With PBE, we obtain for the (110) surface of GeSe2 in I-42d (15.0 Å film) an average nearest-neighbor distance ⟨dNN⟩ of 2.354 Å, a film thickness measured between the outermost atomic centers of 15.07 Å and a shortest interatomic distance d_min of 2.178 Å.
With LDA, we obtain for In(Si) (next to 4 Co, 2 Ni and 3 Ti) in Co2NiSi3Ti3 in Amm2 (with 16.7% indium) a N(E) within ~0.4 eV of EF of 0.694 states/eV per atom.
With RPBE+D3, we obtain for an atomically thin sheet of ordered SnSe1.25S0.75 (remark: doubtful) a CBM depth below vacuum of 5.2 eV.
With PBE, we obtain for the (10-10) surface of Nb2CN in R-3m (5.4 Å film) (remark: doubtful: it includes the strain energy of another functional's geometry) a surface energy γ of 2.6 J/m².
With PBEsol, we obtain for Ca3BN3 in P4/mmm a theoretical band gap Eg of 0.5 eV.
Calculations on neutral Zn(i) in ordered ZnS0.2Se0.8 in Cm (pure-element reservoirs, 30-atom supercell) with PBEsol+D3 yield a formation energy E_f of 3.0 eV.
With PBEsol, we obtain for a (110)-oriented surface of beta-tin in I41/amd (4.1 Å slab) an average nearest-neighbor distance ⟨dNN⟩ of 2.941 Å, a film thickness measured between the outermost atomic centers of 1.944 Å and a shortest interatomic distance d_min of 2.941 Å.
Calculations on neutral V(Mg) (site 1 of 2) in ordered MgGe0.5Si0.5N2 in P21 (32-atom supercell) with LDA yield an average nearest-neighbor outward relaxation at the defect site of 0.173 Å and a displacement d_max of the most displaced host atom of 0.264 Å.
Calculations on ordered Sr1.5Ca1.5AuZn in Amm2 with PET-OMAD-S (machine-learned potential) yield a Debye characteristic temperature from elastic data of 176.1 K.
Calculations on Al4N6ScY in Cm with SevenNet-0 (machine-learned potential) yield a formation enthalpy of -1.5 eV atom⁻¹.
Calculations on As(S) in ordered CdTe0.25S0.75 in P-43m (1 out of 12) with r²SCAN yield a theoretical maximum gap around the Fermi energy of 0.797 eV and a theoretical occupied-unoccupied gap of 0.000 eV.
Calculations on Al4TaTi in Amm2 with r²SCAN yield a N(E) within ~0.2 eV of EF of 0.388 states/eV per atom.